{"formula": "fluorinated monoclinic ZrO2(-111), with 18.0 F per nm²", "case": "band of the antisymmetric Zr-F stretch of F bonded to three Zr (mixed with the Zr-F stretch of F bonded to two Zr; one mode per cell), 1.3 nm² cell", "xc": "PBEsol", "remark": "not checked against measurements; rough, from few k-points", "in-plane IR intensity per cell (x + y) [km/mol]": 83}
{"formula": "adsorbate-free Mo(110)", "case": "band of the symmetric C-H stretch of CH2 bonded to C and three Mo (one mode per cell) at the reacting site before the step Et* + H* → C2H6 (earlier: C2H6 dissociates at a bond to H), 1.1 nm² cell", "xc": "r²SCAN+rVV10", "remark": "not checked against measurements", "IR band intensity per simulation cell (electric field along the surface normal) [km/mol]": 0.0}
{"formula": "(101) surface of α-cristobalite SiO2 with 4.9 Q³ silanols/nm²", "case": "band of the O-H stretch of weakly hydrogen-bonded OH2 bonded to Y (one mode per cell) at the reacting site after the step Y-O-H* + HfCl4 → Y-O-HfCl3* + HCl (earlier: YCp3 binds at O-H and loses Cp as CpH, then H2O replaces the grafted group's Cp with OH, releasing CpH (twice)), 1.6 nm² cell", "xc": "PBEsol", "remark": "not checked against measurements; another conformer than in r2SCAN+rVV10; one OH had gained or lost an atom beforehand, which the equation doesn't show; the product may have lower forms", "IR band intensity per simulation cell (electric field along the surface normal) [km/mol]": 1.7}
{"formula": "GaN(10-10) slab with a single H adsorbed on every top-layer N and a single NH2 on every top-layer Ga", "case": "band of the wag of NH2 bonded to Ga and Hf (one mode per cell) at the reacting site after the step N-H* + HfCl4 → N-HfCl3* + HCl, 1.0 nm² cell", "xc": "PBEsol", "remark": "not checked against measurements; the product may have lower forms; rough, from few k-points", "in-plane IR intensity per cell (x + y) [km/mol]": 170}
{"formula": "β-Si3N4(0001) with 6.0 NH2 and 6.0 NH per nm²", "case": "band of the antisymmetric Si-N stretch of NH bonded to two Si (one mode per cell) at the reacting site before the step Mo(CO)6 → Mo(CO)5* + CO, 1.5 nm² cell", "xc": "rev-vdW-DF2", "remark": "not checked against measurements; less sure, as it couples to atoms that were held", "IR band intensity per simulation cell (electric field along the surface normal) [km/mol]": 3.5}
{"formula": "adsorbate-free Ru(0001)", "case": "band of the umbrella of CH3 bonded to C (4 modes per cell) at the reacting site after the step SiH3(NiPr2) → SiH3* + NiPr2*, 1.0 nm² cell", "xc": "rev-vdW-DF2", "remark": "not checked against measurements; the product may have lower forms", "IR band intensity per simulation cell (electric field along the surface normal) [km/mol]": 6.2}
{"formula": "(001)-oriented silicon (2×1 surface, bare apart from the active site)", "case": "band of the bend of SiH bonded to three Si (4 modes per cell) at the reacting site before the step H* + H* → H2(g) (at the two atoms of one dimer (Si-H and Si-H)), 2.4 nm² cell", "xc": "rev-vdW-DF2", "remark": "not checked against measurements", "IR band intensity per simulation cell (electric field along the surface normal) [km/mol]": 0.3}
{"formula": "Ir(111) + 1/4 ML O (fcc hollows, 2×2)", "case": "band of the rock of CH2 bonded to C and Ir (mixed with the skeletal bend at C bonded to three C and Pt; one mode per cell) at the reacting site after the step Pt(MeCp)Me3 → C9H15Pt* + H* (Pt(MeCp)Me3 dissociates at a C-H bond of the ring's methyl), 1.0 nm² cell", "xc": "r²SCAN+rVV10", "remark": "not checked against measurements; the product may have lower forms; less sure, as it couples to atoms that were held", "IR band intensity per simulation cell (electric field along the surface normal) [km/mol]": 0.1}
{"formula": "bare InAs(110) surface", "case": "band of the antisymmetric C-H stretch of CH3 bonded to Si (6 modes per cell) at the reacting site after the step SiMe3(NMe2) → SiMe3* + NMe2*, 1.6 nm² cell", "xc": "r²SCAN+rVV10", "remark": "not checked against measurements; the product may have lower forms", "IR band intensity per simulation cell (electric field along the surface normal) [km/mol]": 14}
{"formula": "hydroxylated monoclinic HfO2(-111), with 2.3 terminal OH and 2.3 bridging OH per nm²", "case": "band of the O-H stretch of OH bonded to two Hf (one mode per cell) at the reacting site after the step O-MoF5* + H2O → O-MoF4(OH)* + HF (earlier: MoF6 binds at O-H and loses F as HF), 1.3 nm² cell", "xc": "PBEsol", "remark": "not checked against measurements; other bonds also changed, which the equation doesn't show; the product may have lower forms", "IR band intensity per simulation cell (electric field along the surface normal) [km/mol]": 20}
{"formula": "(0001)-oriented hexagonal La2O3 with a hydroxylated surface (OH coverage: 10.0 nm⁻²)", "case": "band of the symmetric La-O stretch of OH bonded to Hf and two La (one mode per cell) at the reacting site after the step O-H* + O-HfCl3* → (O)2HfCl2* + HCl (earlier: HfCl4 binds at O-H and loses Cl as HCl), 1.2 nm² cell", "xc": "r²SCAN+rVV10", "remark": "not checked against measurements; one of several forms of this termination; the product may have lower forms; less sure, as it couples to atoms that were held", "IR band intensity per simulation cell (electric field along the surface normal) [km/mol]": 2.1}
{"formula": "amorphous InGaZnO4 slab bearing 6.9 OH per square nanometer of surface", "case": "band of the symmetric C-H stretch of CH3 bonded to Ga (one mode per cell) at the reacting site after the step O-GaMe2* + H2O → O-GaMe(OH)* + CH4 (earlier: GaMe3 binds at O-H and loses Me as CH4), 1.2 nm² cell", "xc": "r²SCAN+rVV10", "remark": "not checked against measurements; one small patch, and a learned potential made the glass; the product may have lower forms", "IR band intensity per simulation cell (electric field along the surface normal) [km/mol]": 8.0}
{"formula": "adsorbate-free Rh(111)", "case": "band of the O-H stretch of OH bonded to three Rh (one mode per cell) at the reacting site after the step H2O → OH* + H* (H2O dissociates at a bond to H), 1.0 nm² cell", "xc": "rev-vdW-DF2", "remark": "not checked against measurements; the product may have lower forms", "IR band intensity per simulation cell (electric field along the surface normal) [km/mol]": 40}
{"formula": "bare Cu2O(111) surface", "case": "band of the Cu-O stretch of O bonded to three Cu and Hf (mixed with the antisymmetric Hf-O stretch of O bonded to three Cu and Hf; the lower in wavenumber of 2 such; one mode per cell) at the reacting site after the step HfCl4 → HfCl3* + Cl*, 1.2 nm² cell", "xc": "PBEsol", "remark": "not checked against measurements; another termination may be more stable; the product may have lower forms", "IR band intensity per simulation cell (electric field along the surface normal) [km/mol]": 0.0}
{"formula": "hydroxylated α-Al2O3(0001) with a bridging OH density of 15.3 nm⁻²", "case": "band of the symmetric Si-O stretch of O bonded to C and Si (mixed with the skeletal bend at Si bonded to C and three O; the higher in wavenumber of 2 such; one mode per cell) at the reacting site after the step O-H* + SiPh(OMe)3 → O-SiPh(OMe)2* + MeOH, 1.4 nm² cell", "xc": "rev-vdW-DF2", "remark": "not checked against measurements; the product may have lower forms", "IR band intensity per simulation cell (electric field along the surface normal) [km/mol]": 4.6}